{"compound": "brunogeierite (GeFe₂O₄)", "system": "spin-unpolarized", "method": "DFT-PBE", "remark": "doubtful: it includes the strain energy of another functional's geometry", "energy difference E − E(FM start) [meV per Fe atom]": 746.1}
{"compound": "Fe3Sn", "space_group": "P63/mmc", "system": "spins alternating (0001) planes", "method": "DFT-r2SCAN", "remark": "doubtful: it includes the strain energy of another functional's geometry", "energy difference E − E(FM start) [meV per Fe atom]": 271.8}
{"compound": "L12 PdFe3", "space_group": "Pm-3m", "system": "no spin", "method": "r²SCAN+rVV10", "remark": "doubtful: it includes the strain energy of another functional's geometry", "energy difference E − E(FM start) [meV per Fe atom]": 1034}
{"compound": "YFeO3", "space_group": "P63/mmc", "system": "spins alternating (0001) planes", "method": "TPSS", "remark": "doubtful: it includes the strain energy of another functional's geometry", "energy difference E − E(FM start) [meV per Fe atom]": -3.79}
{"compound": "clinopyroxene CaFeSi₂O₆", "system": "ferromagnetic (001) planes stacked antiferromagnetically", "method": "DFT-PBE", "remark": "doubtful: it includes the strain energy of another functional's geometry", "energy difference E − E(FM start) [meV per Fe atom]": 102.8}
{"compound": "mawbyite (H₂PbFe₂As₂O₁₀)", "system": "spin-unpolarized", "method": "DFT-r2SCAN", "remark": "doubtful: it includes the strain energy of another functional's geometry", "energy difference E − E(FM start) [meV per Fe atom]": 1258}
{"compound": "iron monoboride", "space_group": "No. 62", "system": "spin-unpolarized", "method": "DFT-r2SCAN", "remark": "doubtful: it includes the strain energy of another functional's geometry", "energy difference E − E(FM start) [meV per Fe atom]": 287.1}
{"compound": "antiperovskite Fe₃GaN", "system": "ferromagnetic (111) planes stacked antiferromagnetically", "method": "revPBE", "remark": "doubtful: it includes the strain energy of another functional's geometry", "energy difference E − E(FM start) [meV per Fe atom]": 52.81}
{"compound": "LuFe₆Ge₃Si₃", "space_group": "No. 187", "system": "ferromagnetic (0001) planes stacked antiferromagnetically", "method": "AM05", "remark": "doubtful: it includes the strain energy of another functional's geometry", "energy difference E − E(FM start) [meV per Fe atom]": -19.63}
{"compound": "D03 Fe₃Ga", "system": "spin-unpolarized", "method": "vdW-DF-cx", "remark": "doubtful: it includes the strain energy of another functional's geometry", "energy difference E − E(FM start) [meV per Fe atom]": 323.9}
{"compound": "L10 PdFe", "space_group": "No. 123", "system": "spin-unpolarized", "method": "DFT-PBE", "remark": "doubtful: it includes the strain energy of another functional's geometry", "energy difference E − E(FM start) [meV per Fe atom]": 869.7}
{"compound": "RbFe₂Bi₂", "space_group": "No. 139", "system": "ferromagnetic (001) planes stacked antiferromagnetically", "method": "DFT-PBEsol", "remark": "doubtful", "energy difference E − E(FM start) [meV per Fe atom]": 11.42}
{"compound": "ZrFe₆Ge₆", "space_group": "No. 191", "system": "spin-unpolarized", "method": "DFT (LDA)", "remark": "doubtful: it includes the strain energy of another functional's geometry", "energy difference E − E(FM start) [meV per Fe atom]": 34.77}
{"compound": "FeYAsS", "space_group": "No. 129", "system": "ferromagnetic (110) planes stacked antiferromagnetically", "method": "WC", "remark": "doubtful: it includes the strain energy of another functional's geometry", "energy difference E − E(FM start) [meV per Fe atom]": -137.4}
{"compound": "LaBiFe2O6", "space_group": "R32", "system": "spins alternating (0001) planes", "method": "LAK", "remark": "doubtful: it includes the strain energy of another functional's geometry", "energy difference E − E(FM start) [meV per Fe atom]": -710.2}
{"compound": "potassium tetrachloroferrate(III)", "space_group": "No. 14", "system": "spin-unpolarized", "method": "DFT-PBEsol", "remark": "doubtful: it relaxed to a cell whose proportions differ from the given one's by over 8%", "energy difference E − E(FM start) [meV per Fe atom]": 1842}
{"compound": "Na₂FeCdAs₂", "space_group": "No. 115", "system": "spin-unpolarized", "method": "DFT-r2SCAN", "remark": "doubtful: it includes the strain energy of another functional's geometry", "energy difference E − E(FM start) [meV per Fe atom]": 1685}
{"compound": "Fe₂PtPd", "space_group": "No. 123", "system": "ferromagnetic (100) planes stacked antiferromagnetically", "method": "PW91", "remark": "doubtful: it includes the strain energy of another functional's geometry", "energy difference E − E(FM start) [meV per Fe atom]": 258.9}
{"compound": "Fe4AsPCl2", "space_group": "P4mm", "system": "spins alternating (100) planes", "method": "vdW-DF-cx", "remark": "doubtful: it includes the strain energy of another functional's geometry", "energy difference E − E(FM start) [meV per Fe atom]": 137.7}
{"compound": "SrFeCO₂", "space_group": "No. 123", "system": "spin-unpolarized", "method": "MS2", "remark": "doubtful: it includes the strain energy of another functional's geometry", "energy difference E − E(FM start) [meV per Fe atom]": -89.23}
{"compound": "cubic perovskite BaFeO₃", "system": "spin-unpolarized", "method": "DFT-PBE", "energy difference E − E(FM start) [meV per Fe atom]": 1274}
{"compound": "Ruddlesden–Popper Sr₂FeO₃F", "system": "spin-unpolarized", "method": "DFT-r2SCAN", "remark": "doubtful: it includes the strain energy of another functional's geometry", "energy difference E − E(FM start) [meV per Fe atom]": 1487}
{"compound": "FeSb", "space_group": "P63/mmc", "system": "spins alternating (0001) planes", "method": "LAK", "remark": "doubtful: it includes the strain energy of another functional's geometry", "energy difference E − E(FM start) [meV per Fe atom]": 288.0}
{"compound": "C15 LuFe₂", "system": "spin-unpolarized", "method": "LDA (VWN)", "remark": "doubtful: it includes the strain energy of another functional's geometry", "energy difference E − E(FM start) [meV per Fe atom]": 72.17}
{"compound": "TlFeO3", "space_group": "R-3c", "system": "spins alternating (0001) planes", "method": "DFT-PBE", "remark": "doubtful", "energy difference E − E(FM start) [meV per Fe atom]": -59.20}
{"compound": "bismuth ferrite", "space_group": "No. 161", "system": "ferromagnetic (0001) planes stacked antiferromagnetically", "method": "DFT-r2SCAN", "remark": "doubtful: it includes the strain energy of another functional's geometry", "energy difference E − E(FM start) [meV per Fe atom]": -547.5}
{"compound": "Fe₃GaB", "space_group": "No. 221", "system": "spin-unpolarized", "method": "SCAN", "remark": "doubtful: it includes the strain energy of another functional's geometry", "energy difference E − E(FM start) [meV per Fe atom]": 416.6}
{"compound": "BaCaFe2O6", "space_group": "P4/mmm", "system": "no spin", "method": "RPBE", "remark": "doubtful: it includes the strain energy of another functional's geometry", "energy difference E − E(FM start) [meV per Fe atom]": 1210}
{"compound": "cubic perovskite strontium ferrate(IV)", "system": "spin-unpolarized", "method": "PW91", "remark": "doubtful: it includes the strain energy of another functional's geometry", "energy difference E − E(FM start) [meV per Fe atom]": 1025}
{"compound": "lithium iron phosphate", "space_group": "No. 82", "system": "spin-unpolarized", "method": "HSEsol", "remark": "doubtful: it includes the strain energy of another functional's geometry", "energy difference E − E(FM start) [meV per Fe atom]": 3521}